Calculated properties

I-42d ZnSnSb2(100) on I-42d AgInTe2(001), fit 2 was studied in r2SCAN+rVV10 with dielectric-dependent hybrid r2SCAN band edges (remark: not checked against measurements), where its valence offset (film less substrate) equals 0.32 eV and its conduction offset (film less substrate) equals -0.28 eV.
H as an interstitial at the interface of SiO2 on Si(111), abrupt model (1.95×10¹⁴ per cm²) was studied in r2SCAN meta-GGA (remark: another sort of site lies lower; an idealized interface; this method failed its lab check), where its segregation energy (from the interior of Si) equals -0.40 eV and its potential step from the dopant (rise of SiO2's bands against Si's) equals -0.02 eV.
Pt3In on top of ZnO (10-10) was studied in r2SCAN with HSE06 band edges (remark: this method failed its lab check), where its electron barrier equals 0.25 eV and its hole barrier equals 2.25 eV.
P6/mmm YSi2(11-20) on Pnma GeSe(100) was studied in r2SCAN+rVV10 with HSE06 band edges (remark: this method failed a lab check: a barrier's change between two metals on one substrate), where its electron barrier equals 0.47 eV and its hole barrier equals 0.86 eV.
the t-ZrO2 (001)/SiO2 (110) (I-42d) heterointerface was studied in r2SCAN+rVV10 with HSE06 band edges, where its valence offset (film less substrate) equals 0.82 eV and its conduction offset (film less substrate) equals -1.31 eV.
Within r2SCAN+rVV10 with HSE06 band edges, Ti2Se (100)/ferroelectric orthorhombic HfO2 (100) (remark: this method failed a lab check: a barrier's change between two metals on one substrate) is found to have an electron barrier of 1.31 eV and a hole barrier of 4.73 eV.
Ir2P on top of BeTe (001) was studied in r2SCAN with HSE06 band edges (remark: this method failed its lab check), where its electron barrier equals 1.85 eV and its hole barrier equals 0.56 eV.
Within r2SCAN meta-GGA, La on H-terminated diamond(001) is found to have an interface energy of 0.92 J/m².